{"formula": "Zr3AuO", "sg": "Cmcm", "xc": "r2SCAN", "phonon mean free path at 50% cumulative lattice thermal conductivity at 300 K (BTE, r2SCAN) [nm]": 40.5, "four-phonon contribution to the total scattering rate of heat-carrying phonons at 300 K (BTE, r2SCAN) [%]": 5.2}
{"formula": "Ga2Y4O", "sg": "P2_1/m", "xc": "r2SCAN", "phonon mean free path at 50% cumulative lattice thermal conductivity at 300 K (BTE, r2SCAN) [nm]": 18.5, "four-phonon contribution to the total scattering rate of heat-carrying phonons at 300 K (BTE, r2SCAN) [%]": 11.8}
{"formula": "Ti2MnS6", "sg": "P-3m1", "xc": "r2SCAN+rVV10", "phonon mean free path at 50% cumulative lattice thermal conductivity at 300 K (BTE, r2SCAN) [nm]": 47.3, "four-phonon contribution to the total scattering rate of heat-carrying phonons at 300 K (BTE, r2SCAN) [%]": 8.2}
{"formula": "ScInTe3", "sg": "Cmc21", "xc": "r2SCAN+rVV10", "phonon mean free path at 50% cumulative lattice thermal conductivity at 300 K (BTE, r2SCAN) [nm]": 51.9, "four-phonon contribution to the total scattering rate of heat-carrying phonons at 300 K (BTE, r2SCAN) [%]": 11.0}